Computed values

polar orthorhombic HfO2 (space group Pca2₁), (011)-oriented film, 0% biaxial strain by r2SCAN+rVV10 => mean qB(Hf) 2.73 e, mean qB(O) -1.37 e
antipolar orthorhombic (Pbca) Hf0.5Zr0.5O2, clamped to the polar phase's (111) plane at -3% biaxial strain, in its own lowest orientation, one quasi-random Hf16Zr16O64 cell by r2SCAN+rVV10 => mean qB(Hf) 2.72 e, mean qB(Zr) 2.69 e, mean qB(O) -1.35 e